| Compound | Symmetry | System | Theory | Remark | Result |
|---|---|---|---|---|---|
| amorphous InGaZnO₄ (a-InGaZnO₄) | - | Ga atom (bonded to 5 O; 3.96 Å from the defect) at an O vacancy holding one H (charge +1; as H on metal; the missing O was bonded to 2 In, 1 Ga and 1 Zn; nearest metals Ga at 1.7 Å, In at 2.4 Å, Zn at 2.6 Å, In at 2.8 Å and Zn at 3.2 Å) | r²SCAN | not checked against measurements; a learned potential made the glass; without the cell's charged background, about 0.2 eV higher per unit of positive charge; with the core hole its sign may differ | initial-state Ga 1s binding-energy shift (relative to its element's mean in the defect-free film) 0.10 eV; initial-state Ga 1s binding-energy shift (relative to the same atom without the defect) -0.03 eV |
| Si2ON2 | Cmc21 | interstitial P | DD-RSH-CAM | a lower state may be missing; the host's gap may be too wide; this method missed its lab check | transition level above valence band (0/-1) 4.53 eV; transition level below conduction band (0/-1) 3.57 eV; transition level above valence band (-1/-3) 6.68 eV; transition level below conduction band (-1/-3) 1.43 eV |
| gas-phase oxidative addition of NH₃ to Rh(CH₂CHCH₂)(CO) to form RhH(CH₂CHCH₂)(NH₂)(CO) | - | - | CCSD(T)//ωB97X-D3(BJ) | the same calculation in ωB97M-V missed its lab check on activation energies; its basis overbinds saddles with such heavy atoms, so the barrier is probably too low | activation enthalpy at 298 K (from separated reactants, singlet path) 16.5 kJ/mol |
| m-Hf₀.₅Zr₀.₅O₂ (1̄11) slab in vacuum (P21/c, 5 cation layers) | - | alternating planes of hafnium and zirconium, uptake of 4 H₂O per 44 Å² cell on each face | r2SCAN+rVV10 | not checked against measurements; some molecules are loosely bound and turn easily; sensitive to the arrangement of H | mean bond length in cation layer 1 (counted from the face with the higher vacuum level) 2.143 Å; mean bond length in cation layer 2 (counted from the face with the higher vacuum level) 2.134 Å; mean bond length in cation layer 3 (counted from the face with the higher vacuum level) 2.134 Å; mean bond length in cation layer 4 (counted from the face with the higher vacuum level) 2.134 Å; mean bond length in cation layer 5 (counted from the face with the higher vacuum level) 2.143 Å |
| aqueous conversion of [Mn(NH3)(OH)(H2O)4]⁺ (octahedral, sextet) to [Mn(NH3)(OH)(H2O)3]⁺ (trigonal bipyramidal, sextet) | - | stoichiometry completed with H₂O(l) | LC-ωPBE-D3(BJ)/SMD//B3LYP-D4 with no outer waters | not checked against measurements | standard Gibbs energy change at 25 °C -3.6 kJ/mol |
| β-Si3N4(0001) with 6.0 NH2 and 6.0 NH per nm² | - | loss peak (mostly the Mo-N stretch of N bonded to Mo and Si) in the infrared difference spectrum (after less before, reacting groups only, field normal to the surface, 20 cm-1 line width) of the step N-MoF5* + N2H4 → N-MoF4(NHNH2)* + HF (earlier: MoF6 binds at N-H and loses F as HF; one surface proton had also moved), 1.5 nm² cell | r2SCAN+rVV10 | not checked against measurements; the product may have lower forms | infrared intensity lost (per cell, as that of one line of the same height) 170 km/mol |
| Y₃Al₅O₁₂ garnet | - | Ru interstitial (Ruᵢ) | HSE | - | distance from the Ru atom to its nearest neighbour, O (charge +5) 1.83 Å; distance from the Ru atom to its nearest neighbour, O (charge +4) 1.81 Å; distance from the Ru atom to its nearest neighbour, O (charge +3) 1.91 Å; distance from the Ru atom to its nearest neighbour, O (charge +2) 2.00 Å; distance from the Ru atom to its nearest neighbour, O (charge +1) 2.00 Å; distance from the Ru atom to its nearest neighbour, O (charge 0) 2.08 Å |
| amorphous In-Ga-Zn oxide (In:Ga:Zn = 5:1:6) | - | In atom (bonded to 4 O and 1 H; to 5 O without the defect; 2.00 Å from the defect) at an O vacancy holding one H (charge -1; as H on metal; the missing O was bonded to 2 In and 2 Zn; nearest metals Zn at 1.9 Å, In at 2.1 Å, In at 2.1 Å, Zn at 2.5 Å and In at 3.2 Å) | r²SCAN | such values missed their lab check, which had only other elements; a learned potential made the glass; it may ionize in a larger cell; metals trap two of the electrons, and in HSE06 such forms are almost never as stable as charge +1 | quadrupole coupling C_Q of ¹¹⁵In -252 MHz; field-gradient asymmetry η 0.64 |
| copper dialuminide | I4/mcm, #140 | randomly distributed C interstitials, defect-to-lattice-site ratio 6.2:100 | GGA-PBEsol | - | density of states at the Fermi level 0.29 states/(eV atom) |
| cubic boron arsenide | F4̄3m, #216 | H substitutional on As (H_As), spin-1/2 defect with net charge -1, H in an off-center position | HSE | - | distance from H to B (the nearest B among the neighbors of H and of its starting site) 1.19 Å; stretching force constant between H and B (the nearest B among the neighbors of H and of its starting site) 21.7 eV/Å²; distance from H to As (the nearest As among the neighbors of H and of its starting site) 2.66 Å; stretching force constant between H and As (the nearest As among the neighbors of H and of its starting site) 1.1 eV/Å²; distance from H to B (the 2nd to 3rd nearest B among the neighbors of H and of its starting site) 2.66 Å; stretching force constant between H and B (the 2nd to 3rd nearest B among the neighbors of H and of its starting site) -0.1 eV/Å² |
| monoclinic zirconium dioxide | - | Ti substitutional on Zr (Ti_Zr) | DD-RSH-CAM | this method missed its lab check on levels | emission width at 300 K (hole capture at charge -1) 0.72 eV |
| GeIrLu | Pnma, #62 | r2SCAN cell and atomic positions, with c > a > b | r2SCAN with spin–orbit coupling + Boltzmann transport with a constant mean free path | not checked against measurements | transverse orbital magnetoresistance Δρ/ρ (averaged over three axes, with field times mean free path at 100 T nm) 1.1 %; transverse orbital magnetoresistance Δρ/ρ (averaged over three axes, with field times mean free path at 1000 T nm) 37 %; longitudinal orbital magnetoresistance Δρ/ρ (averaged over three axes, with field times mean free path at 100 T nm) 0.34 %; longitudinal orbital magnetoresistance Δρ/ρ (averaged over three axes, with field times mean free path at 1000 T nm) 9.1 % |